First-principles data

When the gas-phase protolysis NiCp2 + CH3CH2OH → Ni(CH3CH2O)Cp + CpH is calculated with PBE0-D3(BJ)//ωB97X-D3(BJ) (remark: the same calculation in ωB97M-V missed its lab check on transition metals' reaction enthalpies), the H(products) − H(reactants) at 298 K is 91.8 kJ/mol.